First-principles data

rev-vdW-DF2 gives SiH$_4$* + I* → SiH$_3$* + HI* on Si-terminated tetragonal MoSi$_2$(112) at a precoverage of 5.6 I/nm² (1.24 nm² cell) (remark: not checked against measurements; the surface itself rearranges; the layer rearranges into a higher form than its reference, and a lower one may exist; the search may have missed a lower arrangement of the layer) a ΔE$_r$ (each adsorbed species calculated separately) of 0.46 eV.

r²SCAN gives C at the O position paired with Sc at the Hf position in hafnium oxide (space group Pca2$_1$) (charge +2, at a 3-fold site of O, C1 symmetry, local vibrational mode: the highest of 2) a kinetic energy distribution (KED) fraction for the C atom in the defect of 0.68, a fractional contribution to the kinetic energy of the mode from one oxygen atom located 1.40 Å from the defect carbon of 0.20 and a fractional contribution to the kinetic energy of the mode from one oxygen atom located 1.41 Å from the defect carbon of 0.11.

r2SCAN-D4//ωB97X-D3(BJ) gives the gas-phase dissociation CoCp(C4H6) → Co(C4H6) + Cp (ligand: butadiene) (remark: not checked against measurements; the double hybrid and the other functionals disagree; a ground state's spin is unsure) an energy required to break the bond at T = 0 K of 4.23 eV.

HISS predicts that GeO$_2$/Ge(111) interface with a nearby oxygen vacancy (4.7 Å into the amorphous GeO2 from interface 1, at a site bonded to 2 Ge) (remark: one site in one model; the same calculation in HSE06 missed its lab check) has a U_eff (q = +1) of -1.44 eV.

LAK on r2SCAN geometries predicts that a Ga atom (neighbours O at 1.83, 1.83 and 1.84 Å; nearest metal Zn at 2.91 Å; 1.91 Å from the defect) at an O vacancy (charge +1; the missing O was bonded to 3 Ga and 1 Zn; nearest metals Ga at 1.7 Å, Ga at 1.9 Å, Ga at 2.3 Å, Zn at 2.4 Å and Ga at 3.1 Å) in amorphous Ga-Zn oxide (Ga:Zn = 1:2) (remark: not checked against measurements; a learned potential made the glass; the isotropic part lacks core polarization; this form is never the stable one in HSE06) has an isotropic ⁶⁹Ga hyperfine interaction A$_{iso}$ of 382 MHz, a principal ⁶⁹Ga hyperfine coupling constant of smallest magnitude of 339 MHz, a principal ⁶⁹Ga HFCC (middle in magnitude) of 339 MHz and a largest-magnitude principal value of the ⁶⁹Ga hyperfine tensor of 468 MHz.

r²SCAN predicts that S at the (20-21)[1-210] symmetric tilt grain boundary in hcp Ru (substituting for Ru, 4.18 solute atoms per nm²) has a minimum S-Ru distance of 2.37 Å, a min. S-S interatomic distance, d$_{min}$ of 2.70 Å, a net Bader charge of the S solute atom of -0.54 e and a solute-induced expansion normal to the boundary (relative to the clean boundary) of -0.09 Å.

TASK on r2SCAN geometries predicts that Si3Ge (P-4m2) with Bi on 0.521% of the Si sites (1.9×10²⁰ cm⁻³) (ordered alloy, periodic array of neutral dopants, site beside 2 Si and 2 Ge, at the undoped r2SCAN lattice, site symmetry mm2, no spin-orbit coupling) (remark: the same calculation in HSE06 missed its lab check; another form is close in energy, and other methods may prefer it; the sampled k-points may miss some valleys) has an ε$_F$ − ε$_v$ of 0.990 eV, an electron Drude effective mass of 0.475 m_e and an unscreened Drude plasma energy of 0.740 eV.

rev-vdW-DF2 predicts that CH$_3$C(O)$_2$CHC(CH$_3$)O adsorbed on the Rh(100) surface has a shortest C–Rh bond length between adsorbate and surface of 2.11 Å, a shortest O–Rh bond length between adsorbate and surface of 1.98 Å, a maximum C–C bond distance in the adsorbate of 1.54 Å and a longest C–O bond in the adsorbed species of 1.46 Å.

HSE06 gives an O monovacancy paired with an O monovacancy in theta-alumina (charge -1, spin 1/2, on the O site with 3 Al at a mean 1.83 Å and the O site with 3 Al at a mean 1.79 Å, about C1 symmetry, nucleus: Al with 3 O at 1.79 to 1.84 Å, 3.15 Å from the atom with the most spin) (remark: the isotropic part lacks core polarization) an aluminum-27 A-tensor principal value closest to zero of 316 MHz, an intermediate-magnitude principal value of the ²⁷Al hyperfine tensor of 322 MHz and a largest-magnitude principal value of the ²⁷Al hyperfine tensor of 370 MHz.

ωB97M-V//ωB97X-D3(BJ) gives gaseous NbCl4(py) (name: tetrachloro(pyridine)niobium) (remark: not checked against measurements) an adiabatic IE of 7.24 eV.

HSE06 on r2SCAN geometries predicts that an In atom (bonded to 5 O and 1 H; to 6 O without the defect; 2.16 Å from the defect) at an O vacancy holding two H (charge +2; as one H on metal and a hydroxyl; the missing O was bonded to 1 In, 2 Ga and 1 Zn; nearest metals Ga at 1.8 Å, Ga at 2.3 Å, In at 2.4 Å, Zn at 2.8 Å and Ga at 3.4 Å) in a-In–Ga–Zn–O with cation ratio In:Ga:Zn = 2:3:1 (remark: such values missed their lab check, which had only other elements; a learned potential made the glass) has a ¹¹⁵In NQCC (C_Q) of 281 MHz.

ωB97M-V//r2SCAN+rVV10 gives adsorbed SiH$_2$Cl$_2$ on 4H-SiC(000-1):H with every surface C site bearing one H (coverage 1.02 per nm², intact) (remark: not checked against measurements) an E$_{ads}$ (negative for stable adsorption) of -0.36 eV.